First-principles data

We ran rev-vdW-DF2 on an ordered monolayer of the alkene C8H8 (Si-H* + R-CH=CH2 → Si-CH2CH2R*, R = phenyl) on Si(110) surface whose outermost atoms are each bonded to one terminal H (remark: this kind of calculation missed its lab check) and found that its most favorable packing density by energy per molecule (3.19 or 4.79) is 4.79 molecules/nm².
When an ordered monolayer of the phosphonic acid C4H11O3P (R-PO(OH)2 → RPO3H* + H*, R = butyl, H* on a surface anion) on clean MgO(100) surface is calculated with optB88-vdW on rev-vdW-DF2 geometries (remark: this kind of calculation missed its lab check; at one density or more, protons moved, so the layer isn't quite the equation's product; at one density or more, the molecules pull a cation off the surface, and may etch it), the energetically most favorable coverage on a per-molecule basis (out of 3.25, 3.79 and 4.55) is 4.55 molecules/nm².
We ran optB88-vdW on rev-vdW-DF2 geometries on an ordered monolayer of the phosphonic acid C10H6F17O3P (R-PO(OH)2 → RPO3H* + ½ H2, R = 1H,1H,2H,2H-perfluorodecyl) on unpassivated θ-TaN(0001), Ta-terminated (remark: this kind of calculation missed its lab check; at one density or more, a head's P has sunk onto the metal, so it's no plain phosphonate; at one density or more, a packing that reacted further is lower, so the layer may not last; at one density or more, a proton has passed between the heads, so the equation gives their average form) and found that its energetically most favorable coverage on a per-molecule basis (out of 2.69, 3.36 and 3.84) is 3.84 molecules/nm².
When an ordered monolayer of the thiol C8H18S (R-SH → RS* + H*, R = octyl, H* on a surface anion) on bare tetragonal SrTiO3(001), TiO2-ended is calculated with optB88-vdW on rev-vdW-DF2 geometries (remark: this kind of calculation missed its lab check; at one density or more, protons moved, so the layer isn't quite the equation's product), the most favorable packing density by energy per molecule (3.3 or 4.95) is 4.95 molecules/nm².
When an ordered monolayer of the phosphonic acid C7H9O3P (R-PO(OH)2 → RPO3H* + H*, R = benzyl, H* on a surface anion) on clean TiO2 anatase (101) is calculated with BEEF-vdW on rev-vdW-DF2 geometries (remark: this kind of calculation missed its lab check; at one density or more, protons moved, so the layer isn't quite the equation's product), the energetically most favorable coverage on a per-molecule basis (out of 2.58, 3.45 and 5.17) is 3.45 molecules/nm².